As measured, Ga2Se3 (phase not stated) has a cohesive energy of 3.37 eV per atom (heats of formation). Calculations on β-gallium(III) selenide with r²SCAN+rVV10 yield a density of 5.07 g/cm³, an energy above competing phases of -24 meV/atom and a cohesive energy of 3.51 eV/atom. With r2SCAN meta-GGA, we obtain for Mo12CrSi23 (P1, triclinic) a formation energy of -0.4 eV/atom. Calculations on the (0001) surface of GeSiTe3 (P-31m, trigonal) with r²SCAN+D4 yield a surface energy of 0.1 J/m2. With r2SCAN meta-GGA, we obtain for ThFeAsN (P4/nmm, tetragonal) a largest atomic moment of 2.89 μB, a magnetisation of 0.00 T and a lead of parallel spins over the best other order of -326 meV per magnetic atom. Calculations on Ti3Zn2N (P4132, cubic) with r2SCAN meta-GGA yield a density of 6.02 g/cm³, an energy above competing phases of 48 meV/atom, a cohesive energy of 4.47 eV/atom and a states at Fermi level of 0.74 per eV per atom. Calculations on the (011) surface of AgHgBr3 (P21/m) with r²SCAN+D4 (remark: perhaps lowered by a distortion) yield a surface energy of 0.2 J/m2. Calculations on CsIn2Br3 (Pmc21) with HSE06 hybrid DFT yield a computed band gap of 1.9 eV. With r2SCAN meta-GGA, we obtain for the (1-10) surface of AgBi4Cu3W8O32 (P-1) a surface energy of 0.5 J/m2. Calculations on the (-111) surface of ordered Hf0.75Zr0.25O2 (P1, triclinic) with r²SCAN+rVV10 yield a surface energy of 1.7 J/m2. Experiment gives Zn2TiO4 (cubic inverse spinel, Fd-3m) an optical gap of 3.56 eV (direct Tauc plot, phase assigned within multiphase powder, diffuse reflectance Tauc plot). With HSE06 hybrid DFT, we obtain for Zn2TiO4 (zinc orthotitanate) (Pnma, orthorhombic) a computed least direct gap of 4.85 eV. With r²SCAN+rVV10, we obtain for the (301) surface of BiSbS3 (Pnma) (remark: perhaps lowered by a distortion) a surface energy of 0.3 J/m2. With BEEF-vdW, on RPBE's structures, we obtain for the (101) surface of chalcopyrite AuInTe2 (slab: large) (remark: relaxed again to a volume 9% larger than its try's) an adsorption energy of H by BEEF-vdW of 0.72 eV, an adsorption energy of S by BEEF-vdW of 0.29 eV and an adsorption energy of H less that of S by BEEF-vdW of 0.43 eV. With r²SCAN+U, we obtain for Ca8La8CuCo7Nb8O48 (P1, triclinic) a formation energy of -3.0 eV/atom. With r2SCAN meta-GGA, we obtain for La3BO3N2 (Pnma, orthorhombic) a magnetic moment of 0.0 μB/atom. Calculations on CaBi6O4(PO4)4 (P-1) with HSE06 hybrid DFT yield a formation energy of -2.0 eV/atom. Calculations on the (100) surface of LuPt (Pnma, orthorhombic) with r2SCAN meta-GGA yield a surface energy of 1.5 J/m2. Calculations on LiTb2Pd5 (I4/mmm) with r2SCAN meta-GGA yield a bulk modulus of 118 GPa. Calculations on Si2Te (Cmcm, orthorhombic) with r²SCAN+D4 yield a formation energy of 0.0 eV/atom. With HSE06 hybrid DFT, we obtain for Ba4HfO6 (R-3c) a formation energy of -2.9 eV/atom. With r2SCAN meta-GGA, we obtain for AuZnAl (F-43m) a magnetic moment of 0.0 μB/atom. With HSE06 hybrid DFT, we obtain for KSCN (Pbcm) a computed least direct gap of 5.35 eV. With r2SCAN meta-GGA, we obtain for LaMgAl4 (P6/mmm, hexagonal) a volume of 21 Å³/atom. With BEEF-vdW, on RPBE's structures, we obtain for the (210) surface of ZrPtSi (Pnma, orthorhombic) an adsorption energy of O by BEEF-vdW of -1.92 eV, an adsorption energy of OOH by BEEF-vdW of 1.88 eV and an adsorption energy of O less that of OOH by BEEF-vdW of -3.81 eV. With HSE06 hybrid DFT, we obtain for Mn3WO6 (R-3, rhombohedral) a computed least direct gap of 2.75 eV. With r2SCAN meta-GGA, we obtain for the (10-11) surface of ThNi5 (P6/mmm) a surface energy of 2.2 J/m2. Calculations on LaZn2PN4 (I-42m, tetragonal) (face: (1 0 2)) with a search for surface states (r²SCAN) yield a computed gap at the face of 2.00 eV. With r²SCAN+D4, we obtain for joséite-A (Bi4TeS2) a shear modulus of 19 GPa and a Young's modulus of 48 GPa. Calculations on Nd3Ru2Ga3 (Cmcm, orthorhombic) with r2SCAN meta-GGA yield a volume of 21 Å³/atom. Calculations on Mn2Co3Ge (P-3m1) with r²SCAN, from the Fermi surface yield a mean plasma frequency of 2.91 eV. With r2SCAN meta-GGA, we obtain for BaZn2P2 (P-3m1, trigonal) a magnetic moment of 0.0 μB/atom. Calculations on the (110) surface of Ni2NbIn (Fm-3m, cubic) with RPBE yield an adsorption energy of CO by RPBE of -1.67 eV. With r²SCAN+U, we obtain for Cu2NiTeO6 (I212121, orthorhombic) a formation energy of -1.1 eV/atom.